DFT results

## clean Si(001)-2×1, band of the Si-O stretch of OH bonded to Si (mixed with the motion of the slab's own bonds; bend of OH bonded to Si; one mode per cell) at the reacting site after the step H2O(g) → OH* + H* (at the two atoms of one dimer (bare Si and bare Si)), 2.4 nm² cell
GGA-PBEsol results
remark: the product may have lower forms
d_avg of the bonds involved in the stretching mode: 1.667 Å

## amorphous InGaZnO₄ surface with 6.9 OH groups per nm², band of the symmetric Mo-O stretch of O bonded to Mo (one mode per cell) at the reacting site after the step O-H* + MoO2Cl2 → O-MoO2Cl* + HCl, 1.2 nm² cell
r2SCAN+rVV10 results
remark: one small patch, and a learned potential made the glass; the product may have lower forms
d_avg of the bonds involved in the stretching mode: 1.699 Å
longitudinal Cartesian force constant between the bonded atoms: 45.2 eV/Å²

## SiO₂(101) (α-cristobalite, 4.9 single silanols/nm²), band of the O-H stretch of hydrogen-bonded OH bonded to Hf and Si (one mode per cell) at the reacting site after the step O-HfCl3* + H2 → O-HfHCl2* + HCl (earlier: HfCl4 binds at O-H and loses Cl as HCl), 1.6 nm² cell
rev-vdW-DF2 results
remark: the product may have lower forms
d_avg of the bonds involved in the stretching mode: 0.989 Å

## (0001)-oriented α-Al₂O₃ with a hydroxylated surface (15.3 bridging OH sites/nm²), band of the O-H stretch of hydrogen-bonded OH bonded to two Al (the higher in wavenumber of 2 such; one mode per cell) at the reacting site after the step O-SiMe3* + ZnEt2 → O-ZnEt* + SiMe3Et (earlier: SiMe3(NMe2) binds at O-H and loses NMe2 as HNMe2), 1.4 nm² cell
GGA-PBEsol results
remark: another conformer than in r2SCAN+rVV10; the product may have lower forms
d_avg of the bonds involved in the stretching mode: 0.979 Å

## β-Si₃N₄(0001) surface terminated with 6.0 NH₂ and 6.0 NH per nm², band of the antisymmetric Si-N stretch of NH bonded to two Si (one mode per cell) at the reacting site before the step N-H* + Si(nPr)Cl3 → N-Si(nPr)Cl2* + HCl, 1.5 nm² cell
r2SCAN+rVV10 results
d_avg of the bonds involved in the stretching mode: 1.709 Å
longitudinal Cartesian force constant between the bonded atoms: 20.4 eV/Å²

## hydroxylated m-HfO₂(1̄11) (2.3 terminal OH and 2.3 μ-OH per nm²), band of the antisymmetric In-C stretch of CH3 bonded to In (one mode per cell) at the reacting site after the step O-H* + InMe3 → O-InMe2* + CH4, 1.3 nm² cell
r2SCAN+rVV10 results
remark: the product may have lower forms
d_avg of the bonds involved in the stretching mode: 2.152 Å

## bare Ru(0001), band of the antisymmetric N-C stretch of CH3 bonded to N (mixed with the rock of CH3 bonded to N; one mode per cell) at the reacting site before the step SiMe3* → SiMe2* + Me* (earlier: SiMe3(NMe2) dissociates at its bond to NMe2), 1.0 nm² cell
r2SCAN+rVV10 results
d_avg of the bonds involved in the stretching mode: 1.462 Å
longitudinal Cartesian force constant between the bonded atoms: 18.5 eV/Å²
fraction of the band's vibrational character from the assigned motion: 65 %

## clean (110) surface of tungsten, band of the Mo-Cl stretch of Cl bonded to Mo and W (mixed with the Mo-Cl stretch of Cl bonded to Mo and two W; one mode per cell) at the reacting site before the step MoCl3* → MoCl2* + Cl* (earlier: MoCl5 dissociates at its bond to Cl, then the fragment gives Cl to the face), 1.1 nm² cell
rev-vdW-DF2 results
remark: one Cl had left the Mo atom beforehand, which the equation doesn't show
d_avg of the bonds involved in the stretching mode: 2.418 Å

## clean (110) surface of molybdenum, band of the antisymmetric C-H stretch of CH3 bonded to C (the highest in wavenumber of 3 such; one mode per cell) at the reacting site after the step ZnEt2 → ZnEt* + Et*, 1.1 nm² cell
r2SCAN+rVV10 results
remark: the product may have lower forms
d_avg of the bonds involved in the stretching mode: 1.092 Å
longitudinal Cartesian force constant between the bonded atoms: 30.5 eV/Å²

## clean (111) surface of aluminum, band of the symmetric N-C stretch of CH3 bonded to N (one mode per cell) at the reacting site before the step SiMe3* → SiMe2* + Me* (earlier: SiMe3(NMe2) dissociates at its bond to NMe2), 1.1 nm² cell
rev-vdW-DF2 results
d_avg of the bonds involved in the stretching mode: 1.478 Å

## (110) face of zinc-blende ZnS covered with one H₂S per outermost zinc atom, with one in three molecules dissociated into SH and H, band of the S-H stretch of SH bonded to Zn (mixed with the free S-H stretch of hydrogen-bonded SH2 bonded to Zn; one mode per cell), 1.2 nm² cell
rev-vdW-DF2 results
d_avg of the bonds involved in the stretching mode: 1.359 Å

## GaAs(110), with one OH on each top Ga and one H on each top As, band of the symmetric Mo-O stretch of O bonded to Mo (one mode per cell) at the reacting site after the step O-H* + MoO2Cl2 → O-MoO2Cl* + HCl, 1.4 nm² cell
r2SCAN+rVV10 results
remark: the product may have lower forms
d_avg of the bonds involved in the stretching mode: 1.704 Å
longitudinal Cartesian force constant between the bonded atoms: 45.6 eV/Å²